Q: What does rVV10 give for VSn3Se5Te3 (space group P3m1)?
A: The net magnetization is 0.11 μB/atom.

Q: What does optPBE-vdW give for Rb2MnBr4 (space group Fmmm)?
A: The net magnetization is 0.00 μB/atom.